Calculated properties

thermal NiCp(NO)/O2/NH3 ALD of Ni on Ni(111), doses: 10 Pa for 2 s then 100 Pa for 10 s then 100 Pa for 10 s, with 5 s purges / a mean-field microkinetic model on optB88-vdW//rev-vdW-DF2 (worse than guessing on published processes) (remark: this model missed its lab check; the model has no sink for the precursor's carbon, so any that stays limits growth; saturation is unsure, as dense layers rebuild the surface) / lowest temperature of the ALD window (scanned from 50 to 400 °C) 250 °C
AB-type thermal ALD of Pt on the Pt(111) surface (A = Pt(CH3)2(cod), B = NH3), doses: 10 Pa for 2 s then 100 Pa for 10 s, with 5 s purges, cod: 1,5-cyclooctadiene / a mean-field microkinetic model on r2SCAN+rVV10//rev-vdW-DF2 (worse than guessing on published processes) (remark: this model missed its lab check; the precursor already loosens a ligand as it lands; the model has no sink for the precursor's carbon, so any that stays limits growth) / lowest temperature of the ALD window (scanned from 50 to 400 °C) 350 °C